Simulation summary

In3BNP3 [Cm] by MACE-MPA-0 (machine-learned potential) -> formation enthalpy 0.03 eV per atom
Pb3SnS4 [R-3m] by PET-OMAD-S (machine-learned potential) -> formation enthalpy -0.53 eV per atom